Computed values

[DD-PBE0 on HSE06 geometries] monoclinic zirconium(IV) oxide [P21/c, #14], magnesium–vacancy defect pair (Mg_Zr–V_O), charge +1, spin 1/2, on the O site with 3 Zr at a mean 2.09 Å, about C1 symmetry, nucleus: O with 3 Zr at 2.05 to 2.20 Å, 2.6 Å from the atom with the most spin (remark: this charge is never the stable one; the sign means little, as η is near 1): quadrupole coupling eQVzz/h of ¹⁷O = -1.45 MHz
[PBEsol on HSE06 geometries] alpha-quartz SiO2 [P3221], S on O's site next to Sn on Si's site, charge +1, spin 1/2, about C1 symmetry, nucleus: Sn with 3 O at 1.88 to 1.91 Å and 1 S at 2.45 Å, part of the defect, 2.45 Å from the atom with the most spin: net spin on the atom (in its Voronoi cell) = -0.004 electrons
[r²SCAN] ZnTe (zinc telluride) [F-43m, #216], phosphorus–vacancy defect pair (P_Te–V_Zn), in its lowest form at each charge (remark: not checked against measurements): relaxation volume (charge -1, Fermi level at the valence band top) = -13.3 Å³, relaxation volume (charge -1, Fermi level at the conduction band bottom) = -29.5 Å³, slope of the formation energy with tensile biaxial strain in the (001) plane (charge -1, Fermi level at the valence band top, minimum over orientations) = -1 meV/%, slope of the formation energy with tensile biaxial strain in the (001) plane (charge -1, Fermi level at the valence band top, maximum over orientations) = 116 meV/%, slope of the formation energy with tensile strain under uniaxial stress along [110] (charge -1, Fermi level at the valence band top, minimum over orientations) = -10 meV/%, slope of the formation energy with tensile strain under uniaxial stress along [110] (charge -1, Fermi level at the valence band top, maximum over orientations) = 79 meV/%
[HSE06] Ga vacancy-H complex in the near-interface region of Al2O3 on (0001) GaN, 0.8 Å into the GaN from interface 1, the Ga face, (0001), of GaN against Al2O3 (remark: one site in one model; the defect moves or rebonds away from this site; includes a wider rearrangement of the stack; not checked against measurements): binding energy (positive if bound) relative to interstitial H 5.1 Å into the GaN (Fermi level at the VBM of GaN) = 1.44 eV, binding energy (positive if bound) relative to interstitial H 5.1 Å into the GaN (Fermi level at mid-gap of GaN) = 3.30 eV
[TASK on r2SCAN+rVV10 geometries] orthorhombic (Pca2_1) HfO2(001) ferroelectric capacitor with Ti-terminated TiN(111) electrodes at zero bias, 8 cation planes thick, rock-salt TiN strained to fit the film, abrupt single-domain model, polarization counted from cubic fluorite, with 1/2 O added for each outermost cation at its top interface (remark: not checked against measurements; such voltages were far off in lab checks, mostly with the wrong sign): built-in voltage (top electron barrier minus bottom, at zero displacement field) = -0.33 V
[DD-PBE0] O-vacancy defect in an a-In-Si-O film composition of In:Si = 14:1 (atomic), mean over sites (remark: a learned potential made the glass; not checked against measurements; only 6 of 24 sites gave a value; in r2SCAN it would probably ionise first at most sites; a larger cell would probably lower r2SCAN's barrier at most sites): lowest single-hop barrier (charge 0, the vacancy moves) = 1.54 eV
[PBE0-D3(BJ)//ωB97X-D3(BJ)] reactant complex for gas-phase abstraction from Al(C2H5)3 by atomic chlorine to give Al(CH3CH)(C2H5)2 and HCl, doublet (remark: not checked against measurements): enthalpy at 298 K relative to the separated reactants = -247.9 kJ/mol
[r²SCAN] amorphous ternary oxide containing indium and gallium in a mole ratio of 1 to 5, O atom (bonded to 2 In and 2 Ga; 2.69 Å from the defect) at an O vacancy holding two H (charge +2; as one H on metal and a hydroxyl; the missing O was bonded to 3 Ga; nearest metals Ga at 1.9 Å, Ga at 2.2 Å, Ga at 2.3 Å, In at 3.5 Å and Ga at 3.7 Å) (remark: not checked against measurements; a learned potential made the glass; without the cell's charged background, about 0.2 eV higher per unit of positive charge; with the core hole its sign may differ): initial-state O 1s binding-energy shift (relative to its element's mean in the defect-free film) = 0.73 eV, initial-state O 1s binding-energy shift (relative to the same atom without the defect) = 0.10 eV
[r2SCAN-D4/SMD//B3LYP-D4] Si-Si bond oxidation of SiH(OSiH3)2-SiH3 (cluster model of silicon's native oxide) by H2O2 with HCl in aqueous solution, 3 further explicit waters, etchant at 1 mol/L, its parts already together, one-step oxidation (remark: this method missed its lab check; the change with temperature is unreliable): log10 of the Eyring rate per bond in s⁻¹ (80 °C, 1 mol/L of preassociated etchant) = -0.4
[r²SCAN] Co substitution for Mo at the (114)[1-10] symmetric tilt GB in C11b-type MoSi2, substituting for Mo 2.6 Å from the boundary plane, one solute atom per 0.81 nm² (remark: not checked against measurements): segregation energy from a substitutional site in bulk MoSi2 (negative if bound) = -0.46 eV
[r2SCAN+rVV10] substrate-free ultrathin film of anatase-type TiO2 (parent space group I41/amd, (100) orientation, 8 cation layers), 2×1 cell, with 3 × (O added as a peroxide) on each face per 72 Å² cell (remark: not checked against measurements): effective coordination number in cation layer 1 (counted from the surface, mean of both faces) = 5.4, effective coordination number in cation layer 2 (counted from the surface, mean of both faces) = 6.0, effective coordination number in cation layer 3 (counted from the surface, mean of both faces) = 5.9, effective coordination number in cation layer 4 (counted from the surface, mean of both faces) = 5.9
[harmonic transition-state theory on r2SCAN+rVV10//rev-vdW-DF2] the reaction IrCl(CO)3* → Ir(CO)3* + Cl* on Ir(111) precovered with 21.3 B per nm², 1.03 nm² cell (remark: the same calculation in rev-vdW-DF2 missed its lab check on clean surfaces' barriers; the surface itself rearranges; an adsorbed state may be short-lived; the layer rearranges into a higher form than its reference, and a lower one may exist; the search may have missed a lower arrangement of the layer; no saddle, as the path falls straight to the products; may be too fast, as any rise to the separated fragments isn't counted): log10 of the forward rate constant in s⁻¹ (200 °C) = 12.8, log10 of the forward rate constant in s⁻¹ (300 °C) = 12.9, log10 of the forward rate constant in s⁻¹ (400 °C) = 12.9